DFT results

Formula & Space group & System & Theory & Remark & Result \\
\hline
Ni3Sb & Pm-3m & - & PBEsol+DMFT & - & max. long-lived d moment (PM state) 0.094 Bohr magnetons; largest equal-time local magnetic moment of any d shell 0.981 Bohr magnetons; m*/m$_{band}$ 1.487 \\
Pt$_4$Ti$_3$Si$_4$ & C2/m & - & rMS-RPBEl & - & density of states N(E) averaged over approximately E$_F$ ± 0.4 eV 0.477 states/eV per atom \\
Pt$_3$HfMg$_2$ & P-3m1 & (10-10) facet, 11.8 Å thick & r2SCAN+D3(BJ)-ATM & - & density of states N(E) averaged over approximately E$_F$ ± 0.2 eV 0.464 states/eV per atom \\
ZnNi$_2$SrF$_8$ & Cmmm & oxygen replacing fluorine (OF) (next to 2 Ni and 1 Zn), 1 in every 32 substituted & r2SCAN+rVV10 & doubtful & calculated width of the largest electronic gap close to E$_F$ 1.701 eV \\
RhMoTi$_3$ & Cmcm & (001) facet, 6.6 Å thick & HSE06 hybrid DFT & - & density of states N(E) averaged over approximately E$_F$ ± 0.2 eV 0.580 states/eV per atom \\
ordered PbS$_{0.6}$Te$_{0.4}$ & R-3m & - & rSCAN & - & calculated minimum direct band gap 0.706 eV \\
AuPdMg$_3$ & Cmcm & (110) facet, 9.0 Å thick & HSE06 hybrid DFT & - & calculated bandgap 0.00 eV \\
NiCoB & Fdd2 & (010) facet, 6.9 Å thick & HSE06 hybrid DFT & - & work function 5.13 eV \\